Computed values

Q: What does r2SCAN meta-GGA give for the substitutional Ru-P pair (both on Cu sites) in Cu [Fm-3m, cubic] (separated by 2.33 Å, their lattice sites by 2.53 Å, 4 host atoms adjacent to both, 108-site supercell)?
A: The change in total relaxation volume on association of the two defects is -0.1 Å3, the largest displacement among the host lattice atoms is 0.10 Å, the q_Bader(Ru) is -0.21 e, the shortest Ru-Cu interatomic distance is 2.56 Å, the displacement of Ru from the ideal lattice site is 0.13 Å and the q_Bader(P) is -0.46 e.

Q: What does r2SCAN meta-GGA give for the substitutional In-Rh pair (both on Ag sites) in Ag [Fm-3m, cubic] (separated by 2.74 Å, their lattice sites by 2.90 Å, 4 host atoms adjacent to both, 108-site supercell)?
A: The change in total relaxation volume on association of the two defects is 0.3 Å3, the largest displacement among the host lattice atoms is 0.04 Å, the q_Bader(In) is 0.52 e, the shortest In-Ag interatomic distance is 2.88 Å, the displacement of In from the ideal lattice site is 0.12 Å and the q_Bader(Rh) is -0.30 e.

Task: estimate the r2SCAN meta-GGA result for the Ti_Al-O_i pair in Al2Cu [I4/mcm, tetragonal] (θ phase structure, 96-site supercell, 3.68 Å apart, sharing 1 host neighbour, O beside 4 Al).
Answer: change in total relaxation volume on association of the two defects 1.3 Å3, largest displacement among the host lattice atoms 0.58 Å, q_Bader(Ti) 1.09 e, shortest Ti-Al interatomic distance 2.66 Å, displacement of Ti from the ideal lattice site 0.61 Å and q_Bader(O) -1.83 e

Task: estimate the r2SCAN meta-GGA result for the interstitial H-H pair in Al [Fm-3m, cubic] (supercell of 108 sites, pair distance 2.79 Å, 1 shared host neighbour, each H with 4 neighbouring Al).
Answer: change in total relaxation volume on association of the two defects 0.2 Å3, largest displacement among the host lattice atoms 0.19 Å, q_Bader(H) -1.18 e and shortest H-Al interatomic distance 1.83 Å

Task: estimate the r2SCAN meta-GGA result for the Al_Mo-O_i pair in Mo [Im-3m, cubic] (supercell of 108 sites, pair distance 3.34 Å, 2 shared host neighbours, O with 4 neighbouring Mo).
Answer: change in total relaxation volume on association of the two defects 0.3 Å3, largest displacement among the host lattice atoms 0.35 Å, q_Bader(Al) 1.03 e, shortest Al-Mo interatomic distance 2.72 Å, displacement of Al from the ideal lattice site 0.05 Å and q_Bader(O) -1.26 e

Task: estimate the r2SCAN meta-GGA result for the Al-Al pair (Al on Rh's site) in Rh [Fm-3m] (108-site supercell, 2.82 Å apart, on lattice sites 2.69 Å apart, sharing 4 host neighbours).
Answer: change in total relaxation volume on association of the two defects 0.1 Å3, largest displacement among the host lattice atoms 0.04 Å, q_Bader(Al) 2.04 e, shortest Al-Rh interatomic distance 2.63 Å and displacement of Al from the ideal lattice site 0.06 Å

Task: estimate the r2SCAN meta-GGA result for the Al-O pair (Al on Si's site and O off-centre on a vacant Ni site) in NiSi [Pnma] (MnP type structure, 96-site supercell, 4.46 Å apart, on lattice sites 3.75 Å apart, sharing no host neighbours, O beside 3 Si).
Answer: change in total relaxation volume on association of the two defects -0.2 Å3, largest displacement among the host lattice atoms 0.31 Å, q_Bader(Al) 1.93 e, shortest Al-Ni interatomic distance 2.39 Å, displacement of Al from the ideal lattice site 0.10 Å and q_Bader(O) -1.73 e

Task: estimate the r2SCAN meta-GGA result for the complex of substitutional Al_Ir with off-centre O_Ir in Ir [Fm-3m, cubic] (108-site supercell, pair separation 2.89 Å, lattice-site separation 2.72 Å, 1 common host neighbor, O coordinated by 3 Ir).
Answer: change in total relaxation volume on association of the two defects 0.3 Å3, largest displacement among the host lattice atoms 0.12 Å, q_Bader(Al) 2.19 e, shortest Al-Ir interatomic distance 2.67 Å, displacement of Al from the ideal lattice site 0.04 Å and q_Bader(O) -0.80 e

Q: What does r2SCAN meta-GGA give for the substitutional Al-Al pair on Ru sites in Ru [P6_3/mmc, hexagonal] (separated by 3.77 Å, their lattice sites by 3.79 Å, 4 host atoms adjacent to both, 96-site supercell)?
A: The change in total relaxation volume on association of the two defects is 0.0 Å3, the largest displacement among the host lattice atoms is 0.04 Å, the q_Bader(Al) is 2.00 e, the shortest Al-Ru interatomic distance is 2.66 Å and the displacement of Al from the ideal lattice site is 0.01 Å.